Computed values

According to DFT (r2SCAN), a (301)-oriented surface of IrFe8 (I4/mmm) has a workfunction of 4.9 eV.
At the r²SCAN+rVV10 level, InSCl (P21/c) shows a calculated bandgap energy of 2.8 eV.
At the DFT (r2SCAN) level, Sc5O7 (C2/m) shows a r2SCAN plasma frequency of 2.48 eV, a r2SCAN square-wire resistivity ρ (w = 8 nm, T = 300 K) of 42.7 μΩ cm, a phonon contribution to the electrical resistivity at 77 K (Ziman formula) of 2.86 μΩ cm, a τ_Drude (300 K, r2SCAN) of 14.2 fs, a temperature coefficient of the phonon-limited resistivity at room temperature in r2SCAN of 0.480 % per K and a maximum-to-minimum directional resistivity ratio from the r²SCAN functional of 6.27.
According to DFT (r2SCAN), hafnium lead carbide MAX phase has a ρ of 13.34 g/cm3, a decomposition energy (negative if stable) of -41 meV atom⁻¹, a crystal binding energy relative to isolated atoms of 6.56 eV per atom and a total density of states (TDOS) at EF of 0.36 per eV per atom.
At the DFT (r2SCAN) level, Hf4Ni3Rh (Pmm2) shows a heat of formation of -0.6 eV per atom.
At the phonons alone in r²SCAN, at 300 K level, Nb7B4C4 (Immm) shows an electron mean free path λ at room temperature (r2SCAN, with any SOC correction) of 9.6 nm and a phonon contribution to the electrical resistivity at room temperature of 27.78 μΩ cm.
At the r²SCAN+rVV10 level, SnY2Te (P4/mmm) shows a heat of formation of -1.3 eV per atom.
At the hybrid DFT (HSE06) level, SnGa2Te (P-4m2) shows a heat of formation of -0.2 eV per atom.
According to DFT (r2SCAN), a (10-12)-oriented surface of Ti4ZnN3 (P63/mmc) has a workfunction of 3.3 eV.
According to DFT (r2SCAN), In2SrAs2 (P63/mmc) has a shear modulus of elasticity of 33 GPa and a Young's modulus (Y) of 81 GPa.
At the r²SCAN, intrinsic part, bands filled at 300 K level, MoVHf (Imma) shows a r²SCAN intrinsic SHC for a spin current polarized along its flow direction of 247 ħ/e S/cm and a spin Hall conductivity σSH from the r2SCAN meta-GGA of 177 ħ/e S/cm.
At the Boltzmann equation in the hybrid HSE06 level, GeV2O6 (P-1) shows an off-diagonal share of the lattice thermal conductivity at room temperature in an HSE06 BTE calculation of 3.70 % and a mean frequency-normalised phonon linewidth at room temperature from HSE06 Boltzmann transport of 2.02 %.
At the DFT (r2SCAN) level, NiAuIn4 (P4/mmm) shows an incompressibility of 85 GPa.
According to DFT (r2SCAN), ZnAl2 (P-3m1) has a ρ(300 K) for 8 nm × 8 nm wire (r2SCAN, SOC-corrected where applicable) of 8.6 μΩ cm, a Drude relaxation time at room temperature (r2SCAN, with any spin-orbit correction) of 10.4 fs, a Ziman resistivity ρe-ph at T = 77 K (r²SCAN plus SOC correction, if any) of 0.50 μΩ cm, a r2SCAN plasma energy including any spin-orbit correction of 11.23 eV, a relative increase in electron-phonon resistivity with temperature at room temperature in r²SCAN (spin-orbit correction included, if any) of 0.379 % per K and a maximum-to-minimum directional resistivity ratio from r2SCAN with any spin-orbit coupling correction of 1.14.
According to an independent-particle absorption spectrum (r²SCAN, shifted to G0W0's gap), chalcopyrite magnesium silicon phosphide (I-42d) (gap: G0W0, wavelength: 589, thickness: 500) has a calculated blueshift of the optical absorption onset from the electronic band gap of 0.87 eV, a refractive index n (λ = 589 nm) of 2.88 and a birefringence value (Δn) at λ = 589 nm of 0.033.
At the DFT (r2SCAN) level, the (12-32) surface of Na2ZnIn3 (R-3m) shows a workfunction of 3.6 eV.
According to Boltzmann equation in r²SCAN, Sc3GeN2 (P63/mmc) has a fractional contribution of intermode tunnelling to κph at room temperature from the phonon Boltzmann equation in r2SCAN of 3.00 % and a mode-averaged phonon linewidth normalized by frequency at room temperature with the r2SCAN meta-GGA of 2.7 %.
According to Boltzmann equation in r²SCAN, with Sb's mass set to 58.9, CoLiSbO4 (Imma) (temperature: 300, mass of: Sb, mass: 58.9) (remark: without scattering by spins) has an average lattice thermal conductivity at room temperature (BTE, r2SCAN) with the atomic mass of one element changed of 11.41 W/m-K, a maximum directional κL at room temperature from the r2SCAN phonon Boltzmann transport equation with one element's mass modified of 14.24 W/m-K, a lowest directional κL at room temperature (r2SCAN, phonon BTE, mass of one element altered) of 9.70 W/m-K, a ratio of κph along the most conductive direction to that along the least conductive at room temperature with one element assigned a different mass (Boltzmann transport, r²SCAN meta-GGA) of 1.47, a mean phonon thermal conductivity of the isotopically pure crystal at room temperature from the Boltzmann transport equation in r2SCAN, with the mass of one element altered of 11.48 W/m-K and a BTE-calculated LTC along the a axis at room temperature using r2SCAN with one element assigned a different mass of 10.30 W/m-K.
At the DFT (r2SCAN) level, Hf3InC2 (P63/mmc) shows an electrical resistivity due to phonon scattering at room temperature in the direction of highest conductivity, calculated with r²SCAN of 12.66 μΩ cm.
According to DFT (r2SCAN), GaNi6Cr (P4/mmm) has a highest magnetic moment on any atom of 2.31 Bohr magnetons, a spontaneous magnetization of 0.18 T, a magnitude of the spin polarization at the Fermi level of 79 % and a ferromagnetic stabilization energy relative to the lowest competing magnetic order of 9 meV per magnetic atom.
According to isotropic Eliashberg theory in r²SCAN, RuCo5La12 (C2/m) has a Tc (isotropic Migdal–Eliashberg) of 5.5 K.
According to DFT (r2SCAN), GaNi5S (P4/mmm) has a ρ of 8.28 g/cm3, a decomposition energy (negative if stable) of 19 meV atom⁻¹, a crystal binding energy relative to isolated atoms of 4.42 eV per atom and a total density of states (TDOS) at EF of 0.55 per eV per atom.
At the r²SCAN+DMFT at 600 K with a fixed double counting, paramagnetic, with an assumed rate for phonons level, CsCr2Se4 (P2/m) shows a dc resistivity ρ at T = 600 K (DMFT) of 389 μΩ cm.
At the Boltzmann equation in r²SCAN, with Se's mass set to 32.1 level, ZnMg2SeS2 (Cmc21) (temperature: 300, mass of: Se, mass: 32.1) shows an average lattice thermal conductivity at room temperature (BTE, r2SCAN) with the atomic mass of one element changed of 12.50 W/m-K, a maximum directional κL at room temperature from the r2SCAN phonon Boltzmann transport equation with one element's mass modified of 13.93 W/m-K, a lowest directional κL at room temperature (r2SCAN, phonon BTE, mass of one element altered) of 11.44 W/m-K, a ratio of κph along the most conductive direction to that along the least conductive at room temperature with one element assigned a different mass (Boltzmann transport, r²SCAN meta-GGA) of 1.22, a mean phonon thermal conductivity of the isotopically pure crystal at room temperature from the Boltzmann transport equation in r2SCAN, with the mass of one element altered of 13.02 W/m-K and an average phonon linewidth-to-frequency ratio at room temperature from the r2SCAN Boltzmann transport equation with the mass of one element modified of 0.93 %.
According to G0W0 from r²SCAN, Hf2Te3 (R-3) has a band narrowing at EF from r2SCAN to G0W0 of 2 %, a width of the occupied bands in r²SCAN-based single-shot GW of 6.85 eV and a Z(EF) from r2SCAN-based G0W0 of 0.68.
At the hybrid DFT (HSE06) level, BeZnSe2 (I-42d) shows a net magnetization of 0.0 Bohr magnetons per atom.
At the hybrid DFT (HSE06) level, scheelite-type potassium pertechnetate (I41/a) shows a calculated smallest direct band-gap energy Eg,dir of 5.03 eV, a bandgap calculated with spin–orbit coupling (SOC) of 5.02 eV, a ρ of 3.14 g/cm3 and a decomposition energy (negative if stable) of -153 meV atom⁻¹.
At the AMSET, without screening, in r²SCAN with spin-orbit coupling level, ZnCu2GeTe2S2 (C2) (temperature: 300, carriers: electrons, doping: 19) shows an AMSET-calculated electron mobility μe at room temperature of 1306 cm²/(V s), an n-type Seebeck coefficient S (10¹⁹ cm⁻³, 300 K, AMSET) of -139 μV K⁻¹ and an n-type PF_max at room temperature calculated with AMSET of 12.3 μW/(cm K²).
According to DFT (r2SCAN), RhLuO3 perovskite has a net magnetization of 0.0 Bohr magnetons per atom.
At the Boltzmann equation in r²SCAN+U, with Sb's mass set to 209 level, MnNiSb2O6 (C2/c) (temperature: 300, mass of: Sb, mass: 209.0) (remark: without scattering by spins) shows a r2SCAN+U Boltzmann-transport lattice thermal conductivity κ_lat at room temperature, averaged over x, y and z, with the mass of one element artificially changed of 4.38 W/m-K, a maximum directional κ_lat at room temperature from the phonon BTE with r²SCAN+U force constants and an artificial mass for one element of 5.37 W/m-K, a minimum over directions of the lattice thermal conductivity κl at room temperature from r2SCAN+U Boltzmann transport with mass substitution on one element of 3.83 W/m-K, a max/min anisotropy of κ_lat at room temperature from the r2SCAN+U phonon BTE with mass substitution on one element of 1.40, an average κL without isotope scattering at room temperature (r2SCAN+U BTE, one element's mass changed) of 4.40 W/m-K and a κ_lat(300 K) along the a axis from the BTE with r2SCAN+U force constants and mass substitution on one element of 4.22 W/m-K.
According to PET-MAD, on structures that it relaxed and DFT didn't, the (118) surface of Ni7GaAs2 (I4/mmm) (remark: on (118), with the saddle 0.37 eV below the gas) has an Ea(H2(g) dissociative adsorption, MLIP//MLIP) of 0.00 eV.
At the DFT (r2SCAN) level, FeMo5V6 (Immm) shows a shear modulus of elasticity of 82 GPa and a Young's modulus (Y) of 218 GPa.